PBEsol on r2SCAN+rVV10 geometries predicts that a rutile-based superlattice of TiO2 and GeO2 layered parallel to the (101) plane (1/3 cation-layer sequence, stress-free, sp. gr. P21/c, ideal rutile axis convention) (remark: not checked against measurements) has an average oxygen Born charge along a of -2.34 e, a site-averaged b-axis Born effective charge of oxygen of -2.34 e and a mean cc component of the Born effective charge tensor of O of -2.55 e.